{"compound": "Ga6Al2AsSb7", "space_group": "P3m1, no. 156", "system": "neutral antisite gallium on the aluminum sublattice (site 1 of 2), 48-atom supercell, referenced to the pure elements", "method": "DFT (r2SCAN)", "formation energy [eV]": 0.1}
{"compound": "MgRh2Zn", "space_group": "P4/mmm", "system": "neutral Mg-on-Zn antisite, 32-atom cell, from the pure elements", "method": "hybrid DFT (HSE06)", "remark": "doubtful: it includes the strain energy of another functional's geometry", "formation energy [eV]": -0.1}
{"compound": "AgCu6In", "space_group": "P-6m2", "system": "neutral Cu vacancy (site 1 of 2), 24-atom cell, from the pure elements", "method": "DFT (r2SCAN)", "formation energy [eV]": 0.7}
{"compound": "MgCd5Te6", "space_group": "P2, no. 3", "system": "neutral antisite cadmium on the tellurium sublattice (next to 4 Cd), 24-atom supercell, referenced to the pure elements", "method": "DFT (r2SCAN)", "formation energy [eV]": 3.1}